{"compound": "amorphous In-Ga-Zn-O (In:Ga:Zn = 2:3:1)", "system": "Ga atom (neighbours O at 1.86, 1.87 and 1.87 Å; H at 1.64 Å; nearest metal Ga at 3.01 Å; 1.64 Å from the defect) at interstitial H (charge -1; as H on metal; nearest metals Ga at 1.6 Å, In at 1.9 Å, Ga at 2.9 Å, In at 3.3 Å and Ga at 3.4 Å)", "method": "r²SCAN", "remark": "such values missed their lab check; a learned potential made the glass; usually not the lowest form at this charge; includes a lasting rearrangement of the glass", "NQCC C_Q for Ga-71 [MHz]": -13.4, "asymmetry parameter of the nuclear quadrupole interaction": 0.51}
{"compound": "HfO2", "space_group": "Pca21", "system": "Zr on Hf's site next to interstitial O, charge -1, spin 1/2, about C1 symmetry, nucleus: Hf with 8 O at 2.02 to 2.88 Å, 2.88 Å from the atom with the most spin", "method": "r2SCAN on HSE06 geometries", "remark": "this charge is never the stable one; the electron may be partly the host's own", "site spin magnetisation (Voronoi-cell integration) [electrons]": -0.008}
{"compound": "short-circuited TiN(111)/Pca2_1-ZrO2(001)/TiN(111) heterostructure with each electrode terminated by its Ti plane", "system": "8 cation planes thick, rock-salt TiN strained to fit the film, abrupt single-domain model, polarization counted from cubic fluorite, with 1/2 O removed and 1/2 N added for each outermost cation at its top interface, polarized away from the top interface", "method": "r2SCAN+rVV10", "remark": "not checked against measurements", "out-of-plane lattice strain in the center of the film relative to bulk under the same in-plane strain [%]": 0.2, "average out-of-plane polar displacement of cations relative to anions in the bulk [Å]": 0.29}
{"compound": "adjacent substitutional rhenium (on the molybdenum site) and oxygen (on the tellurium site) in free-standing monolayer 2H-MoTe2", "method": "r2SCAN+rVV10", "remark": "a lower bound, as the guest's own compounds aren't counted; not checked against measurements", "neutral formation energy E_form (Mo-rich, hcp Re reference for Re, gas-phase O2 reference for O) [eV]": -0.63, "neutral formation energy E_form (Te-rich, hcp Re reference for Re, gas-phase O2 reference for O) [eV]": -0.96}
{"compound": "bilayer of MoSiGeN4 (N-Si-N-Mo-N-Ge-N from the bottom) on MoSi2N4 sliding from AbBcBbA BaAcAaB to AbBcBbA CbBaBbC stacking", "system": "stacking sequence read from the bottom up, capital letters denote anions, lattice-matched by strain", "method": "rev-vdW-DF2", "remark": "not checked against measurements; this method probably binds layers somewhat too strongly", "interlayer binding energy (in AbBcBbA BaAcAaB stacking) [meV/Å²]": 25.69, "sliding barrier (out of AbBcBbA BaAcAaB stacking) [meV per unit cell]": 42.94, "sliding barrier per area (out of AbBcBbA BaAcAaB stacking) [meV/Å²]": 5.783, "sliding barrier (out of AbBcBbA CbBaBbC stacking) [meV per unit cell]": 0.48}
{"compound": "hydroxylated α-Al2O3(0001), with 15.3 bridging OH per nm²", "system": "band of the Al-O stretch of O bonded to two Al and Hf (mixed with the bend of CH bonded to two C; one mode per cell) at the reacting site after the step O-H* + Hf(MeCp)2Me(OMe) → O-Hf(MeCp)2(OMe)* + CH4, 1.4 nm² cell", "method": "r2SCAN+rVV10", "remark": "not checked against measurements; the product may have lower forms", "out-of-plane IR intensity per cell [km/mol]": 65}
{"compound": "Pt(111)/wz-Al0.67Sc0.33N(0001)/Pt(111) heterostructure under short-circuit conditions", "system": "8 cation planes thick, ordered alloy with zigzag chains of the rarer cation, fcc Pt strained to fit the film, abrupt single-domain model, with Sc in place of all the outermost cations at its top interface, polarized toward the top interface", "method": "RPBE on r2SCAN+rVV10 geometries", "remark": "the same calculation in HSE06 missed its lab check", "electron barrier Φe at the interface with negative bound polarization charge [eV]": 1.74, "n-type SBH (polarization into the interface) [eV]": 2.76, "p-type Schottky barrier with polarisation pointing away from the interface [eV]": 1.32, "Schottky barrier for holes ΦBp (P toward the contact) [eV]": 0.30}
{"compound": "Au", "space_group": "Fm-3m, No. 225", "system": "point defect Rh_Au", "method": "PBEsol on r2SCAN geometries", "remark": "not checked against measurements", "heat of solution of Rh from bulk rhodium [eV]": 0.37}
{"compound": "gas-phase addition of Si2H6 to Nb((CH3)3CN)(N(CH3)2)3 to give Nb(SiH3NC(CH3)3)(N(CH3)2)3(SiH3) (with Si2H6 as the second reactant)", "method": "transition-state theory with Eckart tunneling on ωB97M-V//ωB97X-D3(BJ)", "remark": "not checked against measurements; may be far slower at low pressure", "log₁₀ reaction probability per collision (100 °C, high-pressure limit)": -19.2, "log₁₀ reaction probability per collision (200 °C, high-pressure limit)": -16.6, "log₁₀ reaction probability per collision (300 °C, high-pressure limit)": -14.8, "log₁₀ reaction probability per collision (400 °C, high-pressure limit)": -13.6}
{"compound": "N2H4* → NH2NH* + H* step on the (211) facet of Rh precovered with 1.7 hfac per nm²", "system": "1.78 nm² cell, hfac: hexafluoroacetylacetonate", "method": "harmonic transition-state theory on r2SCAN+rVV10//rev-vdW-DF2", "remark": "the same calculation in rev-vdW-DF2 missed its lab check on clean surfaces' barriers; the layer rearranges into a higher form than its reference, and a lower one may exist; the layer has a lower arrangement that the search missed; the barrier may be too high, as the path starts above the reactants' lowest state; the search may have missed a lower arrangement of the layer; the slab's lower magnetic state isn't used", "log10 kf(200 °C) in s⁻¹": 0.7, "log10 kf(300 °C) in s⁻¹": 3.0, "log10 kf(400 °C) in s⁻¹": 4.6, "log10 kb (s⁻¹ per site, unit coverages) at 300 °C": 2.1}
{"compound": "bare hexagonal La2O3(0001)", "system": "ordered monolayer of the carboxylic acid C5H10O2 (R-COOH → RCOO* + H*, R = butyl, H* on a surface anion), packing density 3.74 molecules/nm², 2 per supercell", "method": "rev-vdW-DF2", "remark": "this kind of calculation missed its lab check; such tilts were far too large; includes a rearrangement of the surface", "average chain tilt angle with respect to the surface normal [deg]": 64}
{"compound": "CH3CH2CHC adsorbed on Al/Ru-terminated RuAl(110)", "method": "rev-vdW-DF2", "remark": "this method missed its lab check", "formation energy with CH4(g) and H2(g) as reference states [eV]": 2.72}
{"compound": "wurtzite GaN", "space_group": "P63mc", "system": "Pb on Ga's site, charge 0, spin 1/2, about C3v symmetry, nucleus: Ga with 4 N at 1.95 to 1.96 Å, 2.92 Å from the atom with the most spin", "method": "HSE06", "remark": "the isotropic part lacks core polarization", "A_iso(⁶⁹Ga) [MHz]": -7.15, "b(⁶⁹Ga) (axial hf term, A∥ = a + 2b) [MHz]": 0.48}
{"compound": "amorphous ternary oxide containing gallium and zinc in a mole ratio of 5 to 1", "system": "Ga atom (bonded to 5 O; 3.44 Å from the defect) at an O vacancy (charge 0; the missing O was bonded to 3 Ga; nearest metals Ga at 1.5 Å, Ga at 1.5 Å, Ga at 2.0 Å, Ga at 3.2 Å and Zn at 3.3 Å)", "method": "r²SCAN", "remark": "such values missed their lab check; a learned potential made the glass", "NQCC C_Q for Ga-71 [MHz]": 26.0, "asymmetry parameter of the nuclear quadrupole interaction": 0.17}
{"compound": "pristine α-Fe2O3(01-12)", "system": "reaction Fe* + SiF4(g) → [1 Si in Fe's place, with 1 F adsorbed]* + FeF3(g) at a top Fe atom (originally bonded to 5 O), in-plane supercell area: 1.35 nm2", "method": "RPBE//r2SCAN+rVV10", "remark": "not checked against measurements; a state may be metastable", "calculated reaction energy of the conversion reaction [eV]": 2.37}
{"compound": "m-ZrO2", "system": "nearest-neighbor Cl_O–F_i pair, charge -1, spin 1/2, on the O site with 3 Zr at a mean 2.09 Å, about C1 symmetry, nucleus: O with 4 Zr at 2.13 to 2.23 Å, 2.17 Å from the atom with the most spin", "method": "HSE06", "¹⁷O hyperfine coupling (Axx + Ayy + Azz)/3 [MHz]": 0.92, "anisotropic ¹⁷O hyperfine coupling constant b (A∥ = a + 2b) [MHz]": -2.99, "eQV_zz/h at the ¹⁷O nucleus [MHz]": -0.89, "nuclear quadrupole coupling asymmetry η": 0.62, "site spin magnetisation (Voronoi-cell integration) [electrons]": 0.037, "p contribution to the site's PAW-sphere spin magnetisation [electrons]": 0.003}
{"compound": "the reaction cyclo[C(O)CCCHCHCH]* → CCCHCHCHCO* on Ir(100)", "method": "rev-vdW-DF2", "length of the breaking C-C bond at the TS [Å]": 2.01, "imaginary frequency of the transition state (magnitude, rigid slab) [1/cm]": 347, "total net Bader charge of the adsorbed species in the TS geometry [e]": -0.73, "ZPE correction to the forward barrier [eV]": -0.06}
{"compound": "HfOF2 in the amorphous phase", "system": "reaction Hf* + 4 F* + NH3(g) → Hf vacancy + HfF4(NH3)(g) at a top Hf atom (originally bonded to 6 F), in-plane supercell area: 1.39 nm2", "method": "HSE06-D3(BJ)//r2SCAN+rVV10", "remark": "not checked against measurements; one site of one small amorphous model", "energy of the overall reaction per atom removed [eV]": 1.49}
{"compound": "amorphous ternary oxide containing indium and zinc in a mole ratio of 2 to 1", "system": "In atom (bonded to 6 O at 2.14 to 2.26 Å), non-defective cell, melt-quench realization 6", "method": "r2SCAN with semicore states", "remark": "such values missed their lab check, which had only other elements; a learned potential made the glass; the sign means little, as η is near 1", "¹¹⁵In quadrupolar coupling constant C_Q [MHz]": 186}
{"compound": "HF-induced splitting of the Si–N bond in a water-solvated silicon nitride cluster (Si(NHSiH3)(NH2)2-NH2)", "system": "associative pathway, 3 additional explicit waters, etchant concentration 1 mol/L", "method": "ωB97M-V/SMD//B3LYP-D4", "remark": "this method missed its lab check; the change with temperature is unreliable; ωB97M-V's Si-N barriers are far below those from measured etch rates", "overall free-energy barrier ΔG‡ (80 °C, largest climb from the reactants or any earlier minimum, even an off-pathway one) [kJ/mol]": 18.6, "log10(k_Eyring/s⁻¹) per bond at 80 °C with 1 mol/L etchant": 10.1}
{"compound": "(010)-oriented β-Ga2O3 with a hydroxylated surface (terminal OH: 5.8 × 10¹⁴ cm⁻², bridging OH: 5.8 × 10¹⁴ cm⁻²)", "system": "surface O atom (bonded to 2 Ga, and to Ga of the adsorbate; 1.7 Å below the adsorbate-free surface's top heavy atom; one of 2 alike) beside the adsorbed product of the step O-H* + O-GaEt2* → (O)2GaEt* + C2H6 (earlier: GaEt3 binds at O-H and loses Et as C2H6), 0.73 nm⁻² coverage", "method": "PBEsol ΔSCF on r2SCAN+rVV10 geometries", "remark": "its lab check passed, but had no case like this; the product may have lower forms", "O 1s BE (vs. E_vac of the adsorbate-free surface, one-point calibration to experiment) [eV]": 535.65, "O 1s binding energy shift relative to the substrate peak [eV]": -0.12}
{"compound": "bond-breaking step that turns adsorbed HfI3 into adsorbed HfI2 plus iodine adatom on Hf/N-terminated HfN(100)", "method": "rev-vdW-DF2", "remark": "this method puts whole depositions too far uphill", "surface reaction energy ΔE, each adsorbate in its own cell [eV]": -0.07}
{"compound": "hydroxylated anatase TiO2(001) at a terminal OH coverage of 4.7 nm⁻²", "system": "surface Ti atom (bonded to 6 O; 1.5 Å below the adsorbate-free surface's top heavy atom) beside intact adsorbed SiH2Cl2, 0.78 nm⁻² coverage", "method": "r2SCAN on r2SCAN+rVV10 geometries", "remark": "the real surface's full reconstruction is left out; partly dissociated, with a bond stretched by over 18%", "ground-state Bader charge of Ti [e]": 2.34, "Bader charge of Ti with the core hole (hole charge included) [e]": 2.14}
{"compound": "ZrAl3", "space_group": "I4/mmm, No. 139", "system": "D0₂₃, sheared on (001) toward [010] under pure shear stress, all other stresses relaxed", "method": "r²SCAN", "lowest phonon frequency on a small supercell's q-grid at shear strain γ = 23.4% (zone-center acoustic modes omitted, negative for an unstable mode) [THz]": 1.86}